Computed values

ordered Mg₀.₂Zn₀.₈Zr (P4/mmm, no. 123), (101) surface plane, 13.0 Å film
functional: hybrid DFT (HSE06)
density of electronic states g(E) within roughly 0.2 eV on either side of the Fermi level: 0.566 states/eV per atom

ZrIrGa2 (Cmcm), Ti substituting for Zr, 1 in 8
functional: hybrid DFT (HSE06)
density of electronic states g(E) within roughly 0.4 eV on either side of the Fermi level: 0.348 states/eV per atom

Sr2Pb (Pnma), (010) surface, 10.9 Å film
functional: DFT (PBEsol)
nearest-neighbor distance averaged over all atoms: 3.326 Å
film thickness (nucleus to nucleus): 8.973 Å
minimum nearest-neighbour distance: 3.268 Å

MgY2F8 (C2/m)
functional: HISS
theoretical smallest direct gap: 10.76 eV

Cd₂HgSeTe₂ (C2, no. 5), P_Te, 1 in 8
functional: DFT (r2SCAN)
cell parameter a: 7.585 Å
lattice constant b: 4.454 Å
unit-cell edge length c: 10.21 Å
⟨d⟩ from the doped site to its 4 NNs: 2.543 Å
volume change per atom: -3.299 %

Ba₂SrZn (P4mm, no. 99)
functional: MACE-MPA-0 (machine-learned potential)
elastic constant C44: 9.51 GPa
ν_H: 0.282
polycrystalline longitudinal sound velocity: 2.445 km s⁻¹
shear sound speed (polycrystalline): 1.348 km s⁻¹
Θ_D (elastic): 125.0 K

ThP₂S₆ (P4₂/m, no. 84), (100) surface plane, 13.9 Å film
functional: hybrid DFT (HSE06)
electron work function: 5.67 eV

PtCu₅ (P2/m, no. 10), (001) surface plane, 6.2 Å film
functional: DFT (r2SCAN)
nearest-neighbor distance averaged over all atoms: 2.536 Å
film thickness (nucleus to nucleus): 4.241 Å
minimum nearest-neighbour distance: 2.524 Å